Computed values

crystal; case; theory; remark; r(O-H) [Å]; r(O-W) [Å]; acceptor···H separation in the H bond accepted from O–H [Å]; vertical offset Δz from the highest non-H atom of the pre-adsorption surface [Å]
OH-terminated amorphous InGaZnO₄ (6.9 OH nm⁻²); "O atom (in C8H19N2OW; bonded to H and W; accepting an H bond from O) of the adsorbed product of the step O-W(NtBu)2(NMe2)* + H2O → O-W(NtBu)2(OH)* + HNMe2 (earlier: W(NtBu)2(NMe2)2 binds at O-H and loses NMe2 as HNMe2), adsorbed at a surface density of 0.86 × 10¹⁴ per cm²"; r²SCAN+rVV10; "one small patch, and a learned potential made the glass; the surface is metastable, as it has a lower form; the product may have lower forms"; 0.96; 1.99; 1.73; -0.3